DFT results

Task: estimate the r²SCAN result for the (010) surface of ordered Sn₀.₅Si₀.₅O₂ (space group Cmmm, #65) (film thickness 9.7 Å).
Answer: E_vac − E_CBM 5.3 eV

Q: What does r²SCAN give for the (110) surface of B2 ScRh (space group Pm3̄m, #221) (film thickness 11.3 Å)?
A: The calculated band gap Eg is 0.0 eV.
In experiments on bulk ScRh (CsCl type, Pm-3m), the band gap is 0 eV (a metal, no gap).

Task: estimate the WC result for the (001) surface of FeB-type HfSi (film thickness 7.8 Å).
Answer: average DOS within approximately ±0.2 eV of the Fermi level 0.763 states/eV per atom

Task: estimate the PBEsol result for a neutral vacant oxygen site (next to 1 Ir and 2 Ti) in TiIrO₄ (space group Cmmm, #65) (24-site supercell, all Δμ = 0 relative to the elemental phases).
Answer: E_f 3.8 eV